{"compound": "ordered Sc2In0.5Al0.5", "space_group": "P-6m2, No. 187", "system": "+1.5% shear strain between [0001] and [1-100]", "method": "PET-MAD-S 1.6 (machine-learned potential)", "remark": "without LO-TO splitting", "ω_max(Γ) [cm-1]": 282}
{"compound": "Ag5Eu", "space_group": "F-43m, No. 216", "method": "DFT-r2SCAN", "E_f [eV per atom]": -0.2}
{"compound": "Zr2NbIr2", "space_group": "Immm", "method": "DFT-HSE06", "calculated band-gap energy [eV]": 0.0}
{"compound": "ordered Mg0.5Zn0.5Se", "space_group": "R3m, No. 160", "method": "DFT-r2SCAN", "E_f [eV per atom]": -1.1}
{"compound": "BiFeTiNaO6", "space_group": "R3, No. 146", "method": "revTPSS", "magnetic moment [μ_B/atom]": 0.2}
{"compound": "MoVTaS6", "space_group": "P3m1, No. 156", "method": "mBEEF", "magnetic moment [μ_B/atom]": 0.1}
{"compound": "AlGa2InSb4", "space_group": "P3m1, No. 156", "method": "HSEsol", "calculated band-gap energy [eV]": 0.5}
{"compound": "GaCdAuTe3", "space_group": "P1, No. 1", "method": "DFT-r2SCAN", "maximum phonon frequency at Γ (simulation cell) [cm-1]": 213.6}